First-principles data

Crystal, Space group, System, Theory, Result
MgCdSTe, Pmm2, -1.5% biaxial strain in the (001) plane, PBEsol on HSE06 bands + SOC, "directionally averaged electron mobility at room temperature 322.8 cm2/V·s; mean electron mobility in the plane of strain at room temperature 313.2 cm2/V·s; electron mobility μ⊥ (perpendicular to the strained plane, T = 300 K) 342.1 cm2/V·s; directionally averaged hole mobility at room temperature 45.20 cm2/V·s; mean in-plane hole mobility at room temperature (plane of strain) 58.83 cm2/V·s; 300 K hole mobility in the direction normal to the strained plane 17.96 cm2/V·s"
tetragonal InAl2P3, I-4m2, uniaxially strained by +3% along [001], PET-OMat-S (machine-learned potential), atomic volume 22.8 Å³ per atom